Simulation summary

Heusler InCu2La, uniaxially strained by -4.5% along [111], zero transverse strain | PBEsol | D(E) averaged from about 0.2 eV below to about 0.2 eV above E_F 0.370 states/eV per atom | mean Fermi velocity ⟨v_F⟩ 5.157 10⁵ m/s | elastic strain energy 17.20 meV atom⁻¹ | uniaxial stress (tension positive) -6.891 GPa
GeSi5 in I-4m2, -1.5% biaxial strain in the (110) plane | Tersoff (force field) | elastic strain energy 4.199 meV atom⁻¹ | mean in-plane stress (negative in compression) -2.216 GPa
Cd2Sn2SSe3 in R3m, +2% biaxial strain in the (10-10) plane | LDA | volume per atom 23.5 A^3/atom
MgCaF4 in No. 65, +3.6% axial strain in the [100] direction | PBE | static relative permittivity 6.3
Ga3P2As in No. 119 | GFN1-xTB (tight binding) | C44 44.40 GPa | isotropic Poisson ratio (VRH) 0.271 | calculated Vickers hardness (empirical relation) 5.333 GPa | polycrystalline longitudinal sound velocity 5.189 km/s | S-wave velocity of the polycrystalline material 2.910 km/s | Θ_D (elastic) 339.2 K
Cu2CaO2 in No. 141 | PBE | volume per atom 13.6 A^3/atom
Ti2HfSe5Te, 2D sheet, cell parameters taken from HfZr2Se5Te | PBEsol | average nearest-neighbor distance 2.605 Å | vertical distance between the top and bottom atoms 3.286 Å | mean distance between the titanium site and the 6 closest atoms 2.615 Å
FeCdSr2O4 in No. 139, -2.4% (100) biaxial strain | PBEsol | c-axis length 6.536 Å | D_calc 6.219 g/cm^3 | average nearest-neighbor distance 2.092 Å | shortest bond length from Cd to its first coordination sphere 2.218 Å | longest Cd–X distance (X = first-shell neighbor) 2.218 Å | (100) out-of-plane strain 1.150 %
ZrSn3O8 in Fmm2, at 3 GPa | HSE06@PBE | calculated band gap 4.69 eV
Ni2CoRuSi8 in No. 160 | PBEsol | enthalpy of formation -0.48 eV/atom
Ga5P2As3 in R3m | SevenNet-0 (machine-learned potential) | enthalpy of formation -0.38 eV/atom
PtZrS2Se2, 2D sheet, biaxial in-plane strain ε = +0.75% | r²SCAN | average nearest-neighbor distance 2.473 Å | vertical distance between the top and bottom atoms 3.153 Å | shortest bond length from Zr to its first coordination sphere 2.464 Å | longest Zr–X distance (X = first-shell neighbor) 2.839 Å
SnPbCs2Cl6 in No. 83 | PBE | direction-averaged hole mass m_h (harmonic mean) 0.218 m_0
AlGaIn2As4 in No. 8 | r²SCAN+D3(BJ) | direction-averaged hole mass m_h (harmonic mean) 0.117 m_0
GeBi2I2 in No. 166 | LDA | calculated band gap 0.00 eV
TiWO5 in I4mm, at 8 GPa | PBE | lattice parameter a 5.142 Å | c-axis length 8.855 Å | D_calc 4.422 g/cm^3 | average nearest-neighbor distance 1.833 Å
Hf3S5Te, 2D sheet, biaxial in-plane strain ε = +1.5% | PET-OMat-S+D3(BJ) (machine-learned potential) | min. optical phonon freq. at Γ (imag. as negative) 49.41 1/cm
ordered Zr0.5Ti0.5S2 in No. 115 | PET-OMat-S (machine-learned potential) | volume per atom 19.7 A^3/atom
safflorite (CoAs2) in No. 58, +1% axial strain in the [100] direction | PBE | longest Co–X distance (X = first-shell neighbor) 2.378 Å | average transverse strain -0.374 %
ordered GaAs0.875P0.125 in No. 156, under biaxial strain of -2.4% in the (0001) plane, other dimensions fixed | HSE06@PBE | calculated minimum direct band gap 1.658 eV
Al2Cu2SbPCl2 in No. 5, +1.6% (100) biaxial strain | PBE | longest Cu–X distance (X = first-shell neighbor) 2.206 Å | (100) out-of-plane strain -1.704 %
ordered Sn0.25Ge0.375Si0.375 in No. 156 | PBE (remark: without LO-TO splitting) | top zone-centre optical mode 403 1/cm
Bi3SbTe6 in No. 160, -2.4% (0001) biaxial strain | GFN1-xTB (tight binding) | elastic strain energy 6.540 meV atom⁻¹ | mean in-plane stress (negative in compression) -1.469 GPa
AlGa2Sc3N6 in No. 156, +3% (0001) biaxial strain | PBE | calculated minimum direct band gap 2.077 eV